Simulation summary

| Formula | Symmetry | System | Method | Remark | Result |
|---|---|---|---|---|---|
| Hf2MoRu | P4/mmm | - | PBEsol | - | C13 124.5 GPa; C33 316.7 GPa; C44 80.93 GPa; Drude plasma energy ħω_p averaged over directions 6.550 eV; ħω_p,ab 6.711 eV; Drude plasma frequency for light polarized along c 6.214 eV |
| HfPdCu4 | F-43m | - | MACE-MPA-0 (machine-learned potential) | - | K_0 157 GPa |
| CaZnIn5 | P4/mmm | - | PBEsol | - | volume per atom 24.3 A^3/atom |
| BaSiF6 (barium hexafluorosilicate) | R-3m | +3% uniaxial strain along [0001] | MS0 | - | strain-induced change in total energy 2.986 meV/atom; uniaxial normal stress (compression negative) 2.803 GPa |
| In2GaAlP4 | Pmm2 | - | LDA | - | volume per atom 22.3 A^3/atom |
| In2GaAl2N5 | R3m | +1% uniaxial strain along [1-100] | PBEsol | doubtful | static dielectric constant ε_0 11.2 |
| Cu2CdGeS2Te2 | Fmm2 | - | r2SCAN | - | theoretical bandgap energy 0.23 eV |
| Mg2SnSiN4 | I-42m | at 4 GPa | r2SCAN | - | lattice parameter a 4.478 Å; lattice constant c 9.402 Å; density ρ 4.429 g cm⁻³; mean NN distance 1.868 Å; shortest N–X distance (X in the first shell) 1.756 Å; longest center-to-vertex distance in the N coordination polyhedron 1.756 Å |
| Mo3Ir2Cu3 | Amm2 | - | HSE06 | doubtful: it includes the strain energy of another functional's geometry | formation enthalpy 0.21 eV per atom |
| KLuSe2 | P-3m1 | -1% biaxial strain in the (10-10) plane | PET-MAD-S 1.6 (machine-learned potential) | - | volume per atom 27.8 A^3/atom |
| Sc4Au6CuPd | I4mm | - | HSE06 | - | theoretical bandgap energy 0.00 eV |
| NiAlGe | F-43m | at 16 GPa | PBEsol | without LO-TO splitting | top zone-centre optical mode 350 cm-1 |